Computed values

* TlEu(CO3)2 (C2/c, #15): DFT (r2SCAN) number of 4f electrons per europium atom in filled states 6.2, VBM-referenced center of mass of the occupied Eu 4f partial DOS -1.16 eV, number of 2p electrons per carbon atom in filled states 1.4, VBM-referenced center of mass of the occupied C 2p partial DOS -6.25 eV, number of 2p electrons per oxygen atom in filled states 4.7, VBM-referenced center of mass of the occupied O 2p partial DOS -3.38 eV
* Sr2MgZn3In4 (P-4m2): DFT (r2SCAN) average Sr Bader charge 1.37 e, average Mg Bader charge 1.41 e, average Zn Bader charge -0.44 e, average In Bader charge -0.71 e
* C10H12N2O3S (P-1, #2): r²SCAN+rVV10 average Bader volume of C 9.5 Å³, average Bader volume of H 6.1 Å³, average Bader volume of O 15.2 Å³, average Bader volume of N 10.2 Å³, average Bader volume of S 30.4 Å³
* LaMoPO (P4/nmm): DFT (r2SCAN) number of 3p electrons per phosphorus atom in filled states 3.6, centre of gravity of the occupied P 3p states with respect to the Fermi energy -3.70 eV, number of 2p electrons per oxygen atom in filled states 4.6, centre of gravity of the occupied O 2p states with respect to the Fermi energy -3.82 eV
* TiV5 (Cmmm, #65): DFT (r2SCAN) Ti 3d PDOS at E_F (states/eV/Ti atom) 1.03, V 3d PDOS at E_F (states/eV/V atom) 1.20
* Cu3In2Cr4Se12 (C2/m, #12): DFT (r2SCAN) saturation magnetization 0.26 T, electron spin polarisation at ε_F 42 %
* Zr2Co3Ga (P6_3/mmc, #194): DFT (r2SCAN) antiferromagnetic ordering temperature 438 K, MFA critical temperature T_c 964 K, Curie–Weiss θ 866 K, magnon band width 719 meV, spin-wave velocity v_sw (maximum) 22 km s⁻¹, minimum spin-wave velocity 15 km s⁻¹
* TiZn2Sn (P4/mmm, #123): DFT (r2SCAN) first-neighbor distance r(Ti–Sn) 2.85 Å, nearest-neighbour Zn–Zn distance 2.85 Å
* BiF5 (C2/c, #15): r²SCAN+rVV10 electron effective mass perpendicular to the ab plane 0.92 mₑ, effective electron mass in the b direction 1.0 mₑ, m_e* along a 1.1 mₑ
* Rh5Zn2Sn (I4/mmm, #139): DFT (r2SCAN) elastic stiffness C11 304 GPa, elastic stiffness C12 139 GPa, elastic stiffness C13 187 GPa, elastic stiffness C33 244 GPa, elastic stiffness C44 129 GPa, elastic stiffness C66 93.2 GPa
* Rh4PdPt4 (I4/mmm): DFT (r2SCAN) average Bader volume of Rh 13.8 Å³, average Bader volume of Pd 13.8 Å³, average Bader volume of Pt 15.8 Å³
* Eu4Re6O19 (I23): DFT (r2SCAN) formation energy from the elements -2.29 eV/atom
* Ni15Al4Si (P4/mmm, #123): DFT (r2SCAN) saturation magnetization 0.21 T, electron spin polarisation at ε_F -64 %
* Ca2Mg3Rh2 (C2/m): DFT (r2SCAN) elastic stiffness C46 0.7 GPa
* SrHfAs2 (R-3m): DFT (r2SCAN) average Sr Bader charge 1.39 e, average Hf Bader charge 1.90 e, average As Bader charge -1.64 e
* YMnPdSi2 (I-4m2, #119): DFT (r2SCAN) D(E_F) 0.31 per eV per atom